Computed values

- Ti<sub>2</sub>Ru<sub>3</sub>Sn in P4/mmm, no. 123: r2SCAN meta-GGA formation energy -0.62 eV/atom
- LaMgRh<sub>2</sub>Si<sub>2</sub> in P-3m1, no. 164: r2SCAN meta-GGA bulk modulus 115 GPa
- Pb2MnReO6 in I4mm: HSE06 hybrid DFT calculated least direct gap 1.96 eV
- Sc<sub>6</sub>P<sub>2</sub>Te<sub>3</sub>Se in C2/m, no. 12: HSE06 hybrid DFT calculated band gap with spin-orbit coupling 0.00 eV
- lithium titanyl arsenate in Pnma, no. 62: r2SCAN meta-GGA elastic constant (C11) 133 GPa, elastic constant (C12) 65.5 GPa, elastic constant (C13) 63.4 GPa, elastic constant (C22) 253 GPa, elastic constant (C23) 77.0 GPa, elastic constant (C33) 148 GPa
- FeNiGa in P3m1, no. 156: r2SCAN meta-GGA log moment slope with log volume 0.78, hydrostatic bulk modulus 171 GPa
- Ba<sub>2</sub>ScPt<sub>7</sub>As<sub>3</sub> in I-4m2, no. 119: r2SCAN meta-GGA states at the Fermi level per eV per atom of its element (Ba 5d) 0.20, states at the Fermi level per eV per atom of its element (Sc 3d) 0.13, states at the Fermi level per eV per atom of its element (Pt 5d) 0.38, states at the Fermi level per eV per atom of its element (As 4s) 0.027, states at the Fermi level per eV per atom of its element (As 4p) 0.39
- VB<sub>3</sub> in Amm2, no. 38: r2SCAN meta-GGA reflectance (450 nm) 48 %, reflectance (550 nm) 52 %, reflectance (633 nm) 52 %, reflectance (650 nm) 52 %